Computed values

magnesium zinc selenide (MgZn<sub>7</sub>Se<sub>8</sub>) in No. 216, Rh replacing Mg, ordered alloy
functional: DD-RSH-CAM
emission bandwidth at room temperature for hole capture by a center of charge -1: 0.31 eV